Simulation summary

- Rb4PbPa3O12 (Im-3m): r2SCAN meta-GGA volume 16.5 A^3/atom